Simulation summary

r²SCAN run on Y2ScZnN in P4/mmm, #123 finished: bare intraband plasma frequency ħω_p = 2.15 eV, lowest principal unscreened plasma frequency = 2.01 eV, energy of the lowest plasmon mode = 12.12 eV, solar absorptance αs (opaque) = 54 %, light transmittance τv of a 10 nm layer = 26 %, hyperbolic bandwidth = 0.00 eV
r²SCAN run on ordered In0.4Ga0.6 in Fdd2, #43 finished: bare intraband plasma frequency ħω_p = 6.47 eV, lowest principal unscreened plasma frequency = 5.86 eV, energy of the lowest plasmon mode = 12.36 eV, plasmonic FOM (−Re ε/Im ε) at 633 nm = 1.5, solar absorptance αs (opaque) = 15 %, light transmittance τv of a 10 nm layer = 10 %
r²SCAN run on Y2ZrAlN in P4/mmm, #123 finished: bare intraband plasma frequency ħω_p = 3.96 eV, lowest principal unscreened plasma frequency = 3.78 eV, energy of the lowest plasmon mode = 14.15 eV, solar absorptance αs (opaque) = 49 %, light transmittance τv of a 10 nm layer = 19 %, hyperbolic bandwidth = 0.00 eV
r²SCAN run on Sr2NiRuZn6 in R-3m, #166 finished: bare intraband plasma frequency ħω_p = 3.14 eV, lowest principal unscreened plasma frequency = 3.09 eV, energy of the lowest plasmon mode = 12.15 eV, solar absorptance αs (opaque) = 48 %, light transmittance τv of a 10 nm layer = 34 %, hyperbolic bandwidth = 0.00 eV
r²SCAN run on La2Ir4AuAs3 in P-4m2 finished: bare intraband plasma frequency ħω_p = 3.02 eV, lowest principal unscreened plasma frequency = 2.32 eV, energy of the lowest plasmon mode = 14.27 eV, solar absorptance αs (opaque) = 49 %, light transmittance τv of a 10 nm layer = 23 %, hyperbolic bandwidth = 0.00 eV
r²SCAN run on SrMg6Ga2 in P4/mmm, #123 finished: bare intraband plasma frequency ħω_p = 5.35 eV, lowest principal unscreened plasma frequency = 5.29 eV, energy of the lowest plasmon mode = 11.47 eV, plasmonic FOM (−Re ε/Im ε) at 633 nm = 0.71, solar absorptance αs (opaque) = 26 %, light transmittance τv of a 10 nm layer = 21 %
r2SCAN+rVV10 run on Sc3SbTe2 in C2/c, #15 finished: bare intraband plasma frequency ħω_p = 3.91 eV, lowest principal unscreened plasma frequency = 3.32 eV, energy of the lowest plasmon mode = 16.39 eV, solar absorptance αs (opaque) = 59 %, light transmittance τv of a 10 nm layer = 51 %, hyperbolic bandwidth = 0.00 eV
r²SCAN run on K4NaMg3F12 in Im-3m finished: bare intraband plasma frequency ħω_p = 0.96 eV, energy of the lowest plasmon mode = 0.77 eV, photon-energy span of the clear window above the plasmon = 10.68 eV, solar absorptance αs (opaque) = 94 %, light transmittance τv of a 10 nm layer = 99 %, average interband ε₂ between 800 and 2500 nm = 0.28